First-principles data

## tetragonal (P42/nmc) Hf0.5Zr0.5O2 with Zn on 3.12% of the cation sites and compensating vacancies on 1.56% of the O sites, clamped to the polar phase's (111) plane at -2% biaxial strain, in its own lowest orientation, one quasi-random Zr16Hf15ZnO63 cell
LDA results
remark: the same calculation in r2SCAN+rVV10 missed its lab check; the tetragonal cell is distorted, and is tetragonal only on average
energy relative to the polar Pca21 film: 3.6 meV per formula unit